Computed values

r2SCAN+rVV10 run on freestanding (101)-oriented tetragonal HfO2 (P42/nmc) thin film with a thickness of 8 cation layers, reference cell for hkl: 3.6 × 3.6 × 5.2 Å, adsorbate loading per face: 4 H2O per 45 Å² (remark: not checked against measurements; it may have no barrier to the lower form; only metastable) finished: surface stress along the 7.13 Å cell edge (tensile positive) = -1.45 N/m, surface stress perpendicular to the 7.13 Å cell edge (tensile positive) = 1.16 N/m, magnitude of the surface stress f_xy (x along the 7.13 Å cell edge) = 0.01 N/m